First-principles data

compound & symmetry & case & theory & remark & substitution energy [eV] \\
\hline
SnGe2SeTe2 & P3m1 & Sb substituting for Ge (next to 6 Te), 1 in 8 & DFT (PBE) & - & 0.7 \\
spinel MgRh2O4 & Fd-3m & Zn substituting for Mg, 1 in 4 & DFT (PBEsol) & - & 2.4 \\
Zn5S3Se2 & Cm & I_S center (site 2 of 3), on 1 of 9 sublattice sites & DFT (PBEsol) & doubtful & 2.2 \\
Pb3SnSeTe3 & P4/mmm & In_Pb center (next to 1 Se and 5 Te), on 1 of 12 sublattice sites & r²SCAN+rVV10 & doubtful & 0.3 \\
beta-PbO & Pbcm & Ga substituting for Pb, 1 in 16 & rVV10 & - & 0.4 \\
cubic CdRbF$_3$ & #221 & potassium atom occupying a rubidium lattice site, substitution level 1/8 & BLYP+D3 & doubtful & 0.1 \\
GaAl4P5 & Cm & As_P center (site 3 of 5), on 1 of 15 sublattice sites & r2SCAN meta-GGA & doubtful: it includes the strain energy of another functional's geometry & 0.2 \\
SnGe9 & R3m & Al_Sn center, on 1 of 4 sublattice sites & PET-OMat-S (machine-learned potential) & - & -0.2 \\
MgCdS2 & R3m & As_S center (next to 1 Cd and 3 Mg), on 1 of 14 sublattice sites & SCAN & doubtful: it includes the strain energy of another functional's geometry & 3.4 \\
CuInO2 & C2/m & Cd_Cu center, biaxial ε_∥ = +0.75% on (11-20), doping level 1/9 & DFT (PBEsol) & - & -0.1 \\
MgSnN2 & R3m & O_N center (next to 3 Mg and 1 Sn), on 1 of 14 sublattice sites & r2SCAN meta-GGA & - & -3.4 \\
Ti4NbRu5 & P4/m & Ta_Ti center, on 1 of 12 sublattice sites & r²SCAN+SOC & doubtful: it includes the strain energy of another functional's geometry & 0.9 \\
LaB6 & Pm-3m & C_B center, on 1 of 24 sublattice sites & PET-OMat-S (machine-learned potential) & - & 1.3 \\
WGeSi & Cmcm & Sn substituting for Si, 1 in 12 & DFT (PBEsol) & doubtful: it includes the strain energy of another functional's geometry & 1.7 \\
CuPt-ordered Ga2AsSb & - & Si_As center, on 1 of 7 sublattice sites & DFT (PBE) & doubtful: it includes the strain energy of another functional's geometry & 0.9 \\
W2Mo2S7Te & P1 & As_S center (site 7 of 7), on 1 of 14 sublattice sites & DFT (PBE) & doubtful: it includes the strain energy of another functional's geometry & 1.8 \\
half-Heusler TiFeSb & - & Nb_Ti center, on 1 of 8 sublattice sites & PET-OMat-S (machine-learned potential) & - & 0.0 \\
Ca2Au2Pb & P4/mbm & As_Pb center, on 1 of 6 sublattice sites & DFT (PBEsol) & - & -0.2 \\
InGa5N6 & P3m1 & O_N center (site 1 of 6), on 1 of 18 sublattice sites & WC & doubtful: it includes the strain energy of another functional's geometry & -0.8 \\
Heusler LiAg2In & - & Mn_Li center, on 1 of 8 sublattice sites & MACE-MPA-0 (machine-learned potential) & - & 1.3 \\
Al3B5N8 & Cm & Zn_Al center (site 1 of 3), on 1 of 6 sublattice sites & r2SCAN meta-GGA & doubtful & 4.4 \\
Ga3AlAs2P2 & P1 & Ge substituting for Ga (site 3 of 3), 1 in 12 & DFT-LDA & doubtful: it includes the strain energy of another functional's geometry & 1.6 \\
Hf5C2N3 & C2/m & P_N center (site 2 of 2), on 1 of 9 sublattice sites & PET-OMAD-S (machine-learned potential) & - & 2.9 \\
Al6P4AsSb & Cm & Se_P center (site 2 of 4), on 1 of 12 sublattice sites & PET-OMat-S+D3(BJ) (machine-learned potential) & - & 0.0 \\